Simulation summary

| crystal | symmetry | case | theory | remark | result |
|---|---|---|---|---|---|
| Ga2 Mn1 Pt4 Re1 | R-3m | - | r2SCAN | - | density of states within about 0.2 eV of the Fermi level 0.453 states/eV per atom; spin polarisation near the Fermi level -0.71 %; largest spin moment on one atom 3.983 μB |
| Zn3PAs | Pmm2 | - | PW91 | - | density of states within about 0.2 eV of the Fermi level 0.112 states/eV per atom |
| Ag1 Cu4 Ni1 Sn2 | R3m | under 4 GPa | PBEsol | - | density of states within about 0.2 eV of the Fermi level 0.300 states/eV per atom |
| MgAgCdSn | F-43m | - | revPBE+D3(BJ) | - | density of states within about 0.2 eV of the Fermi level 0.466 states/eV per atom; mean Fermi velocity 10.62 10⁵ m/s |
| Hf1 Mo1 S4 | - | two-dimensional structure | LDA (VWN) | - | density of states within about 0.2 eV of the Fermi level 0.515 states/eV per atom |
| Pt2 Se6 Sn1 | P-3m1 | - | PBE+D3(BJ) | - | density of states within about 0.2 eV of the Fermi level 0.168 states/eV per atom |
| Ge1 Pd2 Pt2 Si3 | Pm | - | PBE | - | density of states within about 0.2 eV of the Fermi level 0.267 states/eV per atom |
| O5 Ru1 W1 | Amm2 | - | PBE | - | density of states within about 0.2 eV of the Fermi level 0.249 states/eV per atom |
| VOTe | Pmn21 | on the lattice of VOSe | RPBE | - | density of states within about 0.2 eV of the Fermi level 0.518 states/eV per atom; spin polarisation near the Fermi level 42.75 %; largest spin moment on one atom 1.691 μB |
| L10 PtZn | P4/mmm | -3.6% biaxial strain in the (001) plane, other dimensions held | MS2 | - | density of states within about 0.2 eV of the Fermi level 0.221 states/eV per atom; mean Fermi velocity 11.82 10⁵ m/s |
| hexagonal NiSe | - | - | LDA | - | density of states within about 0.2 eV of the Fermi level 0.603 states/eV per atom |
| Ag2 Ge1 Hg1 | F-43m | - | PBEsol | - | density of states within about 0.2 eV of the Fermi level 0.422 states/eV per atom; mean Fermi velocity 8.567 10⁵ m/s |
| Ag1 La1 Pb1 Sb1 | P4/nmm | biaxially strained by +1.5% in the (110) plane | PBE | - | density of states within about 0.2 eV of the Fermi level 0.610 states/eV per atom; energy relative to the unstrained cell 3.425 meV/atom; mean in-plane stress, positive in tension 1.292 GPa |
| Nb2GeS | Imm2 | - | revTPSS | doubtful | density of states within about 0.2 eV of the Fermi level 0.190 states/eV per atom |
| P | Cmce | under 1 GPa | r2SCAN+D3(BJ) | doubtful: it relaxed to a cell whose proportions differ from the given one's by over 8% | density of states within about 0.2 eV of the Fermi level 0.019 states/eV per atom |
| AuLi3 | Fm-3m | - | PBE | - | density of states within about 0.2 eV of the Fermi level 0.330 states/eV per atom; mean Fermi velocity 7.230 10⁵ m/s |
| CuPt-ordered Ga2AsSb | R3m | -2.25% biaxial strain in the (0001) plane | r2SCAN+D3(BJ) | - | density of states within about 0.2 eV of the Fermi level 0.009 states/eV per atom |
| Mo4 Ta1 Ti1 | Amm2 | +0.8% axial strain in the [001] direction | r2SCAN | - | density of states within about 0.2 eV of the Fermi level 0.631 states/eV per atom |
| Sn2PbSi5 | Cmm2 | on the lattice of Sn2GeSi5 | PBE | - | density of states within about 0.2 eV of the Fermi level 0.093 states/eV per atom |
| Al1 Pb1 Zn1 | P4mm | - | PBE | doubtful | density of states within about 0.2 eV of the Fermi level 0.449 states/eV per atom; mean Fermi velocity 9.808 10⁵ m/s |
| Pt1 S2 Se2 W1 | - | two-dimensional structure | r2SCAN | - | density of states within about 0.2 eV of the Fermi level 0.467 states/eV per atom |
| Co1 Ge1 Li2 O4 | P2/m | +2% axial strain in the [010] direction | PBEsol | doubtful | density of states within about 0.2 eV of the Fermi level 0.377 states/eV per atom |
| Ge2 Si2 Ti3 Zr1 | Pm | under 16 GPa | r2SCAN | - | density of states within about 0.2 eV of the Fermi level 0.328 states/eV per atom |
| LuYTi2O6 | P4/mmm | - | WC | - | density of states within about 0.2 eV of the Fermi level 0.375 states/eV per atom |
| C1 Ge1 Pb1 Sn1 | P3m1 | - | LDA | - | density of states within about 0.2 eV of the Fermi level 0.248 states/eV per atom |
| Co1 Ni2 Pt1 Si4 | Pm | - | r2SCAN | - | density of states within about 0.2 eV of the Fermi level 0.263 states/eV per atom |
| Se5 Sn4 Zn1 | I4/mmm | under 1.5 GPa | r2SCAN | doubtful | density of states within about 0.2 eV of the Fermi level 0.066 states/eV per atom |
| Cd3 Ni3 Se4 | Pm | - | PBE | - | density of states within about 0.2 eV of the Fermi level 0.489 states/eV per atom |
| PtHgPb | Imma | - | PBE | - | density of states within about 0.2 eV of the Fermi level 0.412 states/eV per atom |
| TiSi2C2Sn | P3m1 | - | r2SCAN | - | density of states within about 0.2 eV of the Fermi level 0.425 states/eV per atom |
| Ge1 Mo1 Si1 | P4/mmm | - | PBE | - | density of states within about 0.2 eV of the Fermi level 0.160 states/eV per atom |
| zeta-Nb4C3 | - | -1.5% axial strain in the [11-20] direction | PBEsol | doubtful: the cells may differ in a second way, such as a distortion that only some of them made, so their differences needn't come from the stated change | density of states within about 0.2 eV of the Fermi level 0.337 states/eV per atom; energy relative to the unstrained cell 1.916 meV/atom; uniaxial stress, positive in tension -5.678 GPa |